{"compound": "CoFeO2", "space_group": "P2_1/m, monoclinic", "method": "r²SCAN", "magnetic moment per atom [μB/atom]": 0.00}
{"compound": "Ag2MnF6", "space_group": "P-3m1", "method": "GGA-PBE", "mean atomic volume [Å3/atom]": 13.3}
{"compound": "MnPb8O", "space_group": "Pmmn", "method": "r²SCAN", "formation energy from the elements [eV per atom]": -0.32}
{"compound": "AgOsO3", "space_group": "C2/m, monoclinic", "method": "r²SCAN", "mean atomic volume [Å3/atom]": 13.6}
{"compound": "Ca2ReAlP2", "space_group": "Ibam, orthorhombic", "method": "vdW-DF3-opt2", "mean atomic volume [Å3/atom]": 18.2}
{"compound": "Tl2PtS2", "space_group": "Cmc21", "method": "r2SCAN+rVV10", "mean atomic volume [Å3/atom]": 24.4}
{"compound": "MnSb2", "space_group": "I4/mcm, tetragonal", "method": "GGA-PBE", "density ρ [g cm⁻³]": 7.81, "formation energy ΔEcp relative to the most competing phases [meV atom⁻¹]": 82, "atomisation energy per atom [eV per atom]": 3.02, "Fermi-level density of states [per eV per atom]": 0.51}
{"compound": "Mg2FeRuO6", "space_group": "R3, rhombohedral", "method": "r2SCAN+U", "formation energy from the elements [eV per atom]": -2.07}